SrLa2Ga5 (space group R-3m) by r²SCAN+rVV10 => theoretical energy band gap 0.0 eV
cubic O6SbY3 (space group I213, cubic), calcium replacing yttrium (Ca_Y) by the study of a defect (r²SCAN, against HSE06's band edges) => dopant formation energy ΔE_f at E_F = E_VBM + E_g/2 -0.46 eV
orthorhombic Ca2GePd2 (space group Cmce, orthorhombic) by r²SCAN+rVV10 => net magnetization 0.0 μ_B/atom
orthorhombic polytetrafluoroethylene (space group Pnma, orthorhombic) by HSE06 => theoretical E_g^dir 6.93 eV
half-Heusler yttrium platinum antimonide, (100) facet by r2SCAN (remark: on (100), next to Pt) => r2SCAN energy of H2 fragments coadsorbed on neighboring sites -0.85 eV
orthorhombic As5Mg2Sn2Tl (space group C222, orthorhombic), (100) facet by r²SCAN+rVV10 => ionisation energy 4.3 eV
orthorhombic HfMoTe4 (space group Pmn21, orthorhombic) by r²SCAN+D4 => maximum local magnetic moment 1.74 μB, volume magnetization μ_0M 0.00 T, Fermi-level spin polarization magnitude 0.00 %, FM stabilisation energy against the most favourable competing order -51.2 meV per magnetic atom
orthorhombic Al3InO6 (space group Pna21, orthorhombic) by r2SCAN => formation energy from the elements -2.9 eV atom⁻¹
orthorhombic PtW (space group Pmma, orthorhombic) by OFR2 => formation energy from the elements -0.3 eV atom⁻¹
monoclinic Mo2Te6W (space group P21/m, monoclinic) by r²SCAN+rVV10 => formation energy from the elements -0.2 eV atom⁻¹
B1 beryllium oxide by r2SCAN => bulk elastic modulus 261 GPa; vs experimental value: BeO (bromellite, wurtzite, P63mc): bulk modulus = 212 GPa (assuming K' = 4)
orthorhombic Ac2Te3 (space group Pnma, orthorhombic) by r²SCAN+rVV10 => formation energy from the elements -1.9 eV atom⁻¹